Calculated properties

PBE gives cubic CCr2Ta3 in P4_132, No. 213 an average volume per atom of 14.2 Å3/atom.
LDA predicts that orthorhombic ordered MgS0.4Se0.4Te0.2 in Imm2, No. 44 has an average volume per atom of 25.7 Å3/atom.
PET-OMAD-S (machine-learned potential) predicts that luzonite-type In0.75Ga0.25As in P-43m, No. 215 (-1.5% uniaxial strain along [110]) has an average volume per atom of 26.6 Å3/atom.
PET-OMAD-S (machine-learned potential) gives HfTaNb2N4 in P2/m (at 10 GPa) an average volume per atom of 10.4 Å3/atom.
rev-vdW-DF2 predicts that trigonal ordered MoS0.5Te1.5 in P3m1, No. 156 (P3m1 order with 14% unlike pairs) has an average volume per atom of 23.5 Å3/atom.
r2SCAN gives orthorhombic ordered Ge0.5SiSn0.5C in Imm2, No. 44 (+0.75% biaxial strain in the (010) plane) an average volume per atom of 14.9 Å3/atom.
PBE+D3(BJ) gives trigonal HfNbS6V in P3m1, No. 156 an average volume per atom of 18.7 Å3/atom.
PET-OMat-S (machine-learned potential) gives CuCoAl in Pmmm an average volume per atom of 14.2 Å3/atom.